With rev-vdW-DF2, we obtain for the band of the Si-O stretch of OH bonded to Mg and Si (3 modes per cell) at the reacting site after the step Mg-O-H* + HfCl4 → Mg-O-HfCl3* + HCl (earlier: MgCp2 binds at O-H and loses Cp as CpH, then H2O replaces the grafted group's Cp with OH, releasing CpH) on α-cristobalite SiO2(101) with a single-silanol density of 4.9 nm⁻² (cell covering 1.6 square nanometres) (remark: the product may have lower forms) a mean bond distance of the stretching bonds of 1.661 Å.

Calculations on the band of the Ga-N stretch of NH2 bonded to Ga (2 modes per cell) at the reacting site before the step N-H* + SiMe3(NMe2) → N-SiMe3* + HNMe2 on GaN(10-10) slab with a single H adsorbed on every top-layer N and a single NH2 on every top-layer Ga (cell covering 1.0 square nanometres) with rev-vdW-DF2 yield a mean bond distance of the stretching bonds of 1.904 Å.